Task: estimate the PBEsol result for InB3P3As (Cm, No. 8) (at 6 GPa).
Answer: computed E_gap 0.00 eV

Task: estimate the HSE06 result for Cs4TaV3N8 (P-4m2, No. 115) (on the lattice of Cs4TaNb3N8).
Answer: computed E_gap 1.26 eV

Task: estimate the HISS result for UHg2 (P6/mmm, No. 191).
Answer: computed E_gap 0.00 eV

Q: What does HISS give for VCo3 (P6_3/mmc, No. 194) (+3% biaxial strain in the (0001) plane, other dimensions held)?
A: The computed E_gap is 0.00 eV.

Q: What does PBEsol give for Li6TaBiO8 (Fmm2, No. 42) (-3% uniaxial strain along [010], other dimensions held)?
A: The computed E_gap is 2.13 eV.

Task: estimate the SOGGA11 result for ordered SnS0.2Se0.6Te0.2 (I4mm, No. 107) (+1% uniaxial strain along [001]).
Answer: computed E_gap 0.00 eV

Q: What does rVV10+SOC give for W5Al2C3 (R-3m)?
A: The computed E_gap is 0.00 eV.

Task: estimate the HSE06 result for AuAg2Sn4 (C2/m, No. 12) (+1.5% biaxial strain in the (001) plane).
Answer: computed E_gap 0.00 eV

Q: What does HISS give for C6H16O14 (P-1) (-0.5% biaxial strain in the (001) plane)?
A: The computed E_gap is 7.75 eV.

Task: estimate the HISS result for B3Al5As3Sb5 (R3m, No. 160).
Answer: computed E_gap 0.00 eV

Task: estimate the r²SCAN result for Lu3As2Se (P-3m1, No. 164) (on the lattice of Sc3As2Se).
Answer: computed E_gap 0.00 eV

Task: estimate the r²SCAN result for BaGe7P10 (P1, No. 1) (on the lattice of BaSi7P10).
Answer: computed E_gap 0.70 eV